crystal, symmetry, system, method, calculated band gap [eV]
PdCoOSe, R3m, on the lattice of PdCoOTe, PBEsol, 0.00
BiSb3Se3Te3, -, "2D sheet, -1.2% biaxial strain in its plane", HSE06@PBE, 1.04